1. 2H-tantalum disulfide, freestanding sheet, 4-layer slab: PBE+D3(BJ) density of states N(E) averaged over approximately E_F ± 0.2 eV 0.744 states/eV per atom
2. SrCaSi (Pnma), neutral Ca-on-Sr antisite defect (Ca_{Sr}), 24-atom supercell: DFT (PBE) calculated widest gap in the density of states around E_F 0.476 eV, calculated energy gap between occupied and unoccupied states 0.476 eV
3. Ti2P (P-62m), neutral missing Ti atom (V_{Ti}) (11-fold site), 27-atom supercell: DFT (PBEsol) (remark: doubtful) density of states N(E) averaged over approximately E_F ± 0.4 eV 0.708 states/eV per atom
4. ordered In0.5Ga0.5N (P-4m2): DFT (PBE) Debye temperature from elastic constants 463.3 K
5. AuCuIn8 (C222), (010)-oriented surface, 6.0 Å thin film: PET-MAD-S 1.6 (machine-learned potential) surface energy 0.50 J/m²
6. MoC, (11-20) film, about 7 Å thick, with Si for the outermost C: DFT (PBE) workfunction 4.74 eV
7. HfTaTe4 (P2/m), freestanding sheet, 1L nanosheet: rev-vdW-DF2 density of states N(E) averaged over approximately E_F ± 0.2 eV 0.551 states/eV per atom
8. Pt, (001) film, about 10 Å thick, with Cu for the outermost Pt: DFT (LDA) workfunction 4.72 eV
9. 4H-silicon carbide, (10-10)-oriented surface, 10.7 Å thick hydrogen-passivated film: DFT (PBEsol) VBM depth below vacuum 4.97 eV
10. gamma-P3N5 (Imm2), (100) surface, 3.9 Å film: DFT (r2SCAN) conduction band minimum below the vacuum level 4.99 eV
11. modderite (cobalt arsenide), (010)-oriented surface, 3.5 Å thin film: SevenNet-l3i5 (machine-learned potential) surface energy 0.65 J/m²
12. BiTaN2S (P-6m2), neutral missing Bi atom (V_{Bi}), pure-element reservoirs, 30-atom supercell: DFT (r2SCAN) ΔE_f 1.85 eV
13. In4Al2As3Sb3 (P1), neutral missing As atom (V_{As}) (site 2 of 3), pure-element reservoirs, 24-atom supercell: DFT (PBE) ΔE_f 2.41 eV
14. ordered AsSbSeS0.5Te1.5 (P-1): PBE+D3(BJ) energy of mixing ΔE_mix (reference states: As2Sb2S3Te3 and As2Sb2Se3Te3, both in space group C2/m) 3.760 meV/atom
15. half-Heusler TiPtSn: DFT (PBE) calculated widest gap in the density of states around E_F 0.809 eV, calculated energy gap between occupied and unoccupied states 0.809 eV
16. orthorhombic barium chloride: DFT (PBEsol) calculated VBM–CBM gap 4.86 eV